First-principles data

formula & symmetry & case & theory & remark & result \\
\hline
CoHfF6 & Fm-3m & Cu substituting for Co, 1 in 4 & DFT (r2SCAN) & - & a-axis lattice constant 8.025 Å; average distance from the dopant site to its 6 nearest neighbors 2.028 Å; volume change per atom -0.094 % \\
Ni1 Pd3 Si4 & Pm & - & DFT (r2SCAN) & - & a-axis lattice constant 5.475 Å; b 3.425 Å; unit cell dimension c 6.003 Å \\
H3 Li1 Mg1 & R$\bar{3}$ & zinc at the lithium position, substitution level 1/8 & DFT (r2SCAN) & - & a-axis lattice constant 4.995 Å; unit cell dimension c 13.38 Å; average distance from the dopant site to its 6 nearest neighbors 2.054 Å; volume change per atom 1.474 % \\
Ba1 O8 V3 & P2$_{1}$/m & palladium at the vanadium position (site 3 of 3), substitution level 1/12 & DFT (r2SCAN) & - & a-axis lattice constant 7.420 Å; b 5.553 Å; unit cell dimension c 8.207 Å; average distance from the impurity site to its closest neighbour 1.921 Å; volume change per atom 0.432 % \\
vanadium oxydifluoride & P1 & gallium at the vanadium position (site 4 of 4), substitution level 1/12 & DFT (r2SCAN) & - & a-axis lattice constant 5.105 Å; b 5.113 Å; unit cell dimension c 9.130 Å; average distance from the dopant site to its 6 nearest neighbors 1.908 Å; volume change per atom -0.284 % \\
zirconium monosulfide & - & (100) slab, thickness ≈ 9 Å & DFT-PBEsol & - & a-axis lattice constant 3.576 Å; b 5.408 Å; average nearest-neighbour interatomic distance 2.522 Å; thickness excluding van der Waals radii 7.560 Å \\
Ag1 Ba1 Pd1 Zn1 & - & (11$\bar{2}$0) slab, thickness ≈ 9 Å & DFT-PBEsol & - & a-axis lattice constant 6.078 Å; b 7.756 Å; average nearest-neighbour interatomic distance 2.726 Å; thickness excluding van der Waals radii 7.091 Å \\
barium tungstate & C2/c & vanadium at the tungsten position, substitution level 1/4 & DFT (r2SCAN) & - & a-axis lattice constant 7.937 Å; b 12.76 Å; unit cell dimension c 5.609 Å; average distance from the dopant site to its 4 nearest neighbors 1.721 Å; volume change per atom -0.639 % \\
Hf1 Ir2 Zn1 & Fm$\bar{3}$m & gallium at the zinc position, substitution level 1/8 & DFT (r2SCAN) & - & a-axis lattice constant 6.273 Å; average distance from the dopant site to its 8 nearest neighbors 2.704 Å; volume change per atom 0.163 % \\
Li2 O6 Te1 Ti1 & R3 & cadmium at the lithium position (3-fold site), substitution level 1/8 & DFT (r2SCAN) & - & a-axis lattice constant 5.133 Å; unit cell dimension c 13.46 Å; average distance from the dopant site to its 3 nearest neighbors 2.129 Å; volume change per atom 3.923 % \\
Ga4 Hg1 Sb4 Se1 & Cm & - & DFT (r2SCAN) & - & a-axis lattice constant 7.520 Å; b 4.343 Å; unit cell dimension c 17.90 Å \\
Mn3 Ru3 V2 & R3m & cobalt at the ruthenium position (site 2 of 3), substitution level 1/12 & DFT (r2SCAN) & doubtful & a-axis lattice constant 4.229 Å; unit cell dimension c 20.74 Å; average distance from the dopant site to its 14 nearest neighbors 2.750 Å; volume change per atom -0.710 % \\